We ran r2SCAN meta-GGA on Pt₃CuB (R3c, no. 161) and found that its calculated electronic band gap is 0.00 eV.
We ran HSE06 hybrid DFT on SeBr₂Cl₂ (P2/c, no. 13) and found that its calculated electronic band gap is 2.92 eV.